With DFT-r2SCAN, we obtain for Cd6Zn2Se5Te3 (space group P3m1) a volume of 29.6 Å³/atom. With DFT-PBEsol, we obtain for BaCaBiH (space group P-6m2, no. 187) a volume of 28.3 Å³/atom. With optPBE-vdW, we obtain for PrAuPb (space group P63mc) a volume of 27.3 Å³/atom. Calculations on calcium peroxide (space group C2/c, no. 15) with r²SCAN+D3(BJ)-ATM yield a volume of 12.2 Å³/atom.